Simulation summary

Within r2SCAN+SOC, the (1 1 0) face of cubic SnAuAg in F-43m, #216 (13.6 Å thick) is found to have a work function of 4.52 eV.
Within r2SCAN+SOC, the (100) surface of CaRu2C2 in I4/mmm (5.7 Å film) (remark: doubtful) is found to have a work function of 4.39 eV.
The (1 1 0) face of cubic FeWV2 in Fm-3m, #225 (10.4 Å thick) was studied in DFT (PBEsol), where its work function equals 4.84 eV.
The (1 1 0) face of cubic GaZnPdRu in F-43m, #216 (8.5 Å thick) was studied in DFT (PBEsol), where its work function equals 4.79 eV.
The (0 0 1) face of orthorhombic PtV11 in Immm, #71 (12.4 Å thick) was studied in r2SCAN+SOC, where its work function equals 4.79 eV.
A slab model of the (11-20) surface of Ga2Au2ScY (approx. thickness 9 Å, Ag instead of the outermost Au) was studied in DFT (PBEsol), where its work function equals 4.23 eV.
Within DFT-LDA, a slab model of the (100) surface of MnYSiN (film thickness ~7 Å, plane indexed on the ordered lattice, Co replacing the outermost Mn atoms) is found to have a work function of 3.90 eV.
The (1 1 0) face of tetragonal Ru3Ti5 in P4/mmm, #123 (10.8 Å thick) was studied in HISS, where its work function equals 4.49 eV.
Within DFT (PBEsol), the (001) surface of Co4AgSe8 in F-43m (10.0 Å film) is found to have a work function of 5.22 eV.
The (1 0 0) face of tetragonal Ga2InPtLa in P4/nmm, #129 (6.6 Å thick) was studied in DFT (PBEsol), where its work function equals 4.04 eV.
Within r2SCAN meta-GGA, the (010) surface of CoGa2 in Cmcm (12.6 Å film) is found to have a work function of 4.04 eV.
The (1 0 0) face of tetragonal SnNi2Ti2 in P4_2/mnm, #136 (6.7 Å thick) was studied in GAM, where its work function equals 3.78 eV.